Q: What does PBE give for ordered LiTa₀.₅Nb₀.₅O₃ [Amm2]?
A: The energy of formation is -2.55 eV/atom.

Task: estimate the r²SCAN result for PdNi [R-3m].
Answer: density of states within about 0.2 eV of the Fermi level 0.605 states/eV per atom, mean Fermi velocity 4.822 10⁵ m/s, spin polarisation near the Fermi level -52.33 % and largest spin moment on one atom 0.962 μB

Q: What does rigid-ion Morse (force field) give for ordered BaZr₀.₅Ti₀.₅O₃ [Pmm2] (+2% biaxial strain parallel to (001)) (remark: doubtful)?
A: The volume is 14.2 Å³/atom.

Q: What does PET-OMAD-S (machine-learned potential) give for In4P2AsSb [Pmm2] (+2.25% uniaxial strain along [010])?
A: The volume is 28.5 Å³/atom.

As measured, CdS (P63mc) has a band gap of 2.4 eV (295 K).
Task: estimate the PBEsol result for greenockite (CdS).
Answer: calculated band gap 1.09 eV

Task: estimate the PBEsol result for AlB₄Sb₅ [R3m].
Answer: energy of formation 0.39 eV/atom

Q: What does PBE0 give for Sn₂CSi₅ [Cmm2] (-2.25% strain along [010], no Poisson relaxation) (remark: doubtful: the k-points may have missed a band edge, or a crossing of bands)?
A: The calculated smallest direct gap is 0.357 eV.

As measured, BN (P63/mmc) has a band gap of 6.0 eV (hexagonal, direct).
Q: What does B3LYP give for hexagonal BN?
A: The calculated band gap is 5.19 eV.